Computed values

[r2SCAN+rVV10 with HSE06 band edges] Pnnm FeP2(001) on Fm-3m ZrO2(110), fit 2: valence offset (film less substrate) = 2.52 eV, conduction offset (film less substrate) = -0.861 eV
[r2SCAN+rVV10] I4/mmm CaO2(001)/Fm-3m CaSe(100) stack, fit 2: work of separation = 0.460 J/m², shortest distance across = 2.44 Å, interface dipole = -0.290 eV